Iridium incorporated on the palladium sublattice in NiAs-type PdTe (1 in every 16 substituted) was studied in HSE06 hybrid DFT, where its DOS within ~0.4 eV of E_F equals 0.397 states/eV per atom.
Li substituting for Al in Ta3AlC2 (P63/mmc) (1 in 8) was studied in GGA-PBEsol, where its DOS within ~0.4 eV of E_F equals 0.278 states/eV per atom.
Within vdW-DF2, Ca4Rh4SnSi2GeN4 (No. 6) is found to have a DOS within ~0.4 eV of E_F of 0.233 states/eV per atom.
Within r2SCAN meta-GGA, W substituting for Nb in D022 NbPd3 (I4/mmm) (1 in 9) is found to have a DOS within ~0.4 eV of E_F of 0.493 states/eV per atom.
Ag3AsSe4 (No. 215) was studied in AM05, where its DOS within ~0.4 eV of E_F equals 0.431 states/eV per atom.
A neutral Ag interstitial in CaAu10Ag2 (P-1) (26-atom cell) was studied in HSE06 hybrid DFT, where its DOS within ~0.4 eV of E_F equals 0.231 states/eV per atom.
Within GGA-PBEsol, a neutral missing platinum atom in W2Ir5Pt (No. 38) (32-atom simulation cell) is found to have a DOS within ~0.4 eV of E_F of 0.613 states/eV per atom.
Within rev-vdW-DF2, a neutral missing tungsten atom (site 3 of 3) in NbW3SSe7 (No. 6) (24-atom simulation cell) is found to have a DOS within ~0.4 eV of E_F of 0.444 states/eV per atom.